[r2SCAN+rVV10] layered hexagonal AlN co-doped with 16.7 cat% Zn and 16.7 cat% Zr, held flat, epitaxially strained to the (0001) plane of the wurtzite phase at 0% biaxial strain, single Al₃₂Zn₈Zr₈N₄₈ SQS: effective CN of N = 3.4, average bond distance of N to its bonded neighbors = 1.879 Å